Calculations on HfO2 (P42/nmc) (+1.6% biaxial strain in the (001) plane) with GGA-PBEsol (remark: doubtful) yield a lowest optical phonon frequency at Γ (imaginary shown as negative) of 32.76 cm^-1.